DFT results

LaAuSbS in R-3m; r2SCAN+rVV10; nearest neighbours (Au–Sb) 2.69 Å; nearest neighbours (La–S) 2.82 Å
Na4PaPu3S8 in R-3m; r2SCAN; nearest neighbours (Pa–S) 2.76 Å; nearest neighbours (Pu–S) 2.82 Å; nearest neighbours (Na–S) 2.93 Å
KBiMgSe₃ in No. 11; r2SCAN+rVV10; nearest neighbours (Mg–Se) 2.55 Å; nearest neighbours (Bi–Se) 2.74 Å; nearest neighbours (K–Se) 3.32 Å
YMgPd₂As₂ in No. 194; r2SCAN; nearest neighbours (Pd–As) 2.50 Å; nearest neighbours (Mg–Pd) 2.81 Å; nearest neighbours (Y–As) 3.01 Å
CoBrF in No. 12; r2SCAN+U+rVV10; nearest neighbours (Co–F) 2.04 Å; nearest neighbours (Co–Br) 2.53 Å
Sr₆AgAu₂N in No. 14; r2SCAN; nearest neighbours (Sr–N) 2.58 Å; nearest neighbours (Sr–Ag) 3.15 Å; nearest neighbours (Sr–Au) 3.17 Å
Ni₂RhSe₆ in No. 12; r2SCAN+rVV10; nearest neighbours (Ni–Se) 2.37 Å; nearest neighbours (Rh–Se) 2.46 Å
manganese tris(metaphosphate) (MnP₃O₉) in No. 9; r2SCAN+U; nearest neighbours (P–O) 1.47 Å; nearest neighbours (Mn–O) 1.91 Å
Y₆AtO₁₂ in No. 148; r2SCAN; nearest neighbours (At–O) 2.09 Å; nearest neighbours (Y–O) 2.21 Å
Cd₆NiO₈ in No. 225; r2SCAN+U; nearest neighbours (Ni–O) 1.91 Å; nearest neighbours (Cd–O) 2.31 Å
Fe₇Pd₆ in No. 55; r2SCAN; nearest neighbours (Fe–Fe) 2.40 Å; nearest neighbours (Pd–Pd) 2.51 Å; nearest neighbours (Fe–Pd) 2.63 Å
(NH₄)₂PO₂NH₂S in No. 2; r2SCAN+rVV10; nearest neighbours (N–H) 1.02 Å; nearest neighbours (P–O) 1.53 Å; nearest neighbours (P–S) 2.03 Å
CdIn₂I₂Cl₂ in No. 12; r2SCAN+rVV10; nearest neighbours (Cd–Cl) 2.62 Å; nearest neighbours (In–Cl) 2.94 Å; nearest neighbours (Cd–I) 3.00 Å
Mg5Ir2 in P63/mmc; r2SCAN; nearest neighbours (Mg–Ir) 2.58 Å
Ba₄In₂Am₂O₁₁ in No. 38; r2SCAN; nearest neighbours (In–O) 2.06 Å; nearest neighbours (Am–O) 2.17 Å; nearest neighbours (Ba–O) 2.71 Å
ErPd₂Si in No. 62; r2SCAN; nearest neighbours (Pd–Si) 2.46 Å; nearest neighbours (Er–Si) 2.94 Å